C on Si's site next to interstitial H in β-Si3N4 [P63/m] (charge 0, spin 1/2, about Cs symmetry, nucleus: N with 1 C at 1.44 Å and 2 Si at 1.77 Å, 1.44 Å from the atom with the most spin) was studied in r2SCAN on HSE06 geometries (remark: this charge is never the stable one; in a test radical the isotropic part was over 25% off the all-electron value), where its isotropic ¹⁴N hfcc equals 0.35 MHz and its nitrogen-14 anisotropic hyperfine parameter (A∥ − a)/2 equals 4.44 MHz.